bare cobalt(0001), reaction CoCp(CO)2 → Co(CO)2* + C5H5* (CoCp(CO)2 = dicarbonyl(cyclopentadienyl)cobalt), lateral cell area: 0.84 nm² / r2SCAN+rVV10 (remark: a structure isn't fully relaxed; an unconfirmed saddle; other bonds change too) / Co-C interatomic distance at the TS geometry (min. of 5 bonds broken in the reaction) 2.87 Å / longest of the 5 scissile Co–C bond lengths in the TS geometry 4.87 Å / lower bound on the magnitude of the imaginary vibrational frequency at the transition state 25 cm⁻¹